HSE06 run on TiCl2 (space group P-3m1), P = 0.5 GPa finished: maximum local spin moment = 0.155 μB